Compound; Space group; Case; Theory; Quadrupole coupling eQVzz/h of ²⁷Al [MHz]; Net spin on the atom (in its Voronoi cell) [electrons]
theta-aluminum(III) oxide; -; Ga_Al-N_O, charge 0, spin 1/2, on the Al site with 4 O at a mean 1.77 Å and the O site with 3 Al at a mean 1.79 Å, about C1 symmetry, nucleus: Al with 3 O at 1.75 to 1.79 Å and 1 N at 1.82 Å, 1.82 Å from the atom with the most spin; r²SCAN on HSE06 geometries; 4.89; 0.002
wurtzite AlN; P63mc; Ga on Al's site next to Li on Al's site, charge +1, spin 3/2, about Cs symmetry, nucleus: Al with 4 N at 1.87 to 1.90 Å, 1.9 Å from the atom with the most spin, mean of 2 alike; DD-PBE0 on HSE06 geometries; 3.90; -0.003